Calculated properties

Compound	Space group	Method	Result
KLiCdS2	C2/m, #12	hybrid DFT (HSE06)	theoretical lowest direct bandgap 3.03 eV; theoretical Eg^SOC 3.02 eV
CsK2LiH4	Cmcm, #63	r2SCAN shifted to the HSE06 gap	direct optical absorption onset E_onset at 1 μm⁻¹ 4.44 eV; theoretical blueshift of the absorption onset from the bandgap 0.05 eV; direct optical absorption onset E_onset at 10 μm⁻¹ 4.78 eV; α_dir(589 nm) 0.00 per μm; ideal solar cell efficiency η (thickness L = 0.5 μm, direct absorption) 0.0 %
Ti2NbRu3	P4/mmm	DFT (r2SCAN)	imaginary part of the dielectric constant due to interband transitions at 3 eV 30; imaginary part of the dielectric constant due to interband transitions at 5 eV 16
Ba6Sb2P	P21/c, #14	r2SCAN+rVV10	shortest Ba–P distance 3.04 Å; shortest Ba–Sb distance 3.50 Å
C5H6Cl3GeN	P21/c, #14	r2SCAN+rVV10	number of electrons in occupied 4p states per Ge atom 1.4; Ge 4p-band center vs. VBM (occupied states) -2.67 eV; number of electrons in occupied 2p states per C atom 2.8; C 2p-band center vs. VBM (occupied states) -5.60 eV; number of electrons in occupied 3p states per Cl atom 5.5; Cl 3p-band center vs. VBM (occupied states) -2.26 eV
BaAu2GaGe	I-4m2, #119	DFT (r2SCAN)	number of electrons in occupied 5p states per Ba atom 6.0; occupied Ba 5p band centre relative to EF -13.51 eV; number of electrons in occupied 5d states per Au atom 9.6; occupied Au 5d band centre relative to EF -4.93 eV; number of electrons in occupied 4s states per Ga atom 1.5; occupied Ga 4s band centre relative to EF -5.98 eV
Rb2PbSi2O7	C2/c, #15	DFT (r2SCAN)	mean Bader effective charge QB of Rb 0.86 e; mean Bader effective charge QB of Pb 2.34 e; mean Bader effective charge QB of Si 3.31 e; mean Bader effective charge QB of O -1.53 e
In2Zr3OF12	R-3m	DFT (r2SCAN)	bulk modulus K 60 GPa
SnTe2Se6	C2/m, #12	r2SCAN+rVV10	elastic shear modulus 16.6 GPa; Young's modulus E 42.1 GPa; Poisson's ratio σ 0.27; mass per unit volume 5.72 g/cm3; bulk modulus (K) 26.1 GPa; elastic anisotropy index Aᵁ 2.4
Ba3Ag2Sn7	Cmmm, #65	DFT (r2SCAN)	bulk resistivity times mean free path along the axis where the product is largest 56.5 ×10⁻¹⁶ Ω m²
Cr3Si-type Nb3Sb	-	DFT (r2SCAN)	reflectivity (450 nm) 56 %; reflectivity (550 nm) 58 %; reflectivity (633 nm) 56 %; reflectivity (650 nm) 56 %
KNiFeF6	P312, #149	r2SCAN+U	μ_0M_s 0.25 T
MgMnAu2	Fm-3m, #225	DFT (r2SCAN)	d ln M/d ln V 0.29; bulk modulus (K) 106 GPa
Ta3BC2	I4/mmm, #139	DFT (r2SCAN)	plasma frequency 6.56 eV; rms Fermi velocity ⟨v_F²⟩^(1/2) 7.94 ×10⁵ m/s; ρ0 × λ 9.22 ×10⁻¹⁶ Ω m²; lowest plasma frequency ωp 6.51 eV; largest intraband plasma frequency 6.59 eV; ρ0λ along the best axis 9.14 ×10⁻¹⁶ Ω m²
CrPd6Cu	P4/mmm	DFT (r2SCAN)	elastic constant C11 219 GPa; elastic constant C12 150 GPa; elastic constant C13 151 GPa; elastic constant C33 216 GPa; elastic constant C44 78.9 GPa; elastic constant C66 80.2 GPa
KCrH2F6	C2/c	hybrid DFT (HSE06)	theoretical band-gap energy 5.38 eV
CeIn3	Pm-3m, #221	DFT (r2SCAN)	mean Bader atomic volume of cerium 22.7 Å³; mean Bader atomic volume of indium 27.0 Å³
CsNa2AgCl4	Cmcm, #63	r2SCAN+rVV10	mean Bader atomic volume of cesium 36.1 Å³; mean Bader atomic volume of sodium 9.8 Å³; mean Bader atomic volume of silver 21.3 Å³; mean Bader atomic volume of chlorine 34.4 Å³
YRhSbO	P4/nmm	DFT (r2SCAN)	average interband ε₂ between 800 and 2500 nm 8.3
Cs2HgCd2Se4	C2/m	r2SCAN+rVV10	shortest Cd–Se distance 2.63 Å; shortest Hg–Se distance 2.81 Å; shortest Cs–Se distance 3.58 Å
Y4P3	R-3m	r2SCAN+rVV10	number of electrons in occupied 4d states per Y atom 2.0; number of electrons in occupied 3p states per P atom 3.9; occupied P 3p band centre relative to EF -3.02 eV
MgIrAgIn	F-43m, #216	DFT (r2SCAN)	V/N 17.0 Å3/atom
SnVSe2	P63/mmc, #194	hybrid DFT (HSE06)	theoretical band-gap energy 0.00 eV
Ca4RhP	P4/mmm	DFT (r2SCAN)	imaginary part of the dielectric constant due to interband transitions at 0.5 eV 4.6; imaginary part of the dielectric constant due to interband transitions at 0.75 eV 4.0; imaginary part of the dielectric constant due to interband transitions at 1 eV 2.8; imaginary part of the dielectric constant due to interband transitions at 1.25 eV 1.8; imaginary part of the dielectric constant due to interband transitions at 1.5 eV 2.5; imaginary part of the dielectric constant due to interband transitions at 2 eV 10